r²SCAN+rVV10 with HSE06 band edges run on 2H-MoS2 (P63/mmc), interstitial Cr (remark: a lower state may be missing; a charge may not be stable; a further charge may be stable) finished: maximum stable charge state = 2 e
HSE06 run on sinoite (Si₂ON₂), phosphorus in an interstitial position (remark: a lower state may be missing; a further charge may be stable; this method missed its lab check) finished: maximum stable charge state = 3 e, minimum stable charge q_min = -3 e
r²SCAN+rVV10 with HSE06 band edges run on InP (indium phosphide), strontium replacing indium (remark: this method missed its lab check) finished: maximum stable charge state = 1 e, minimum stable charge q_min = -1 e
DD-RSH-CAM run on alpha-SnO, potassium replacing tin (remark: this method missed its lab check) finished: maximum stable charge state = 0.00 e, minimum stable charge q_min = -1 e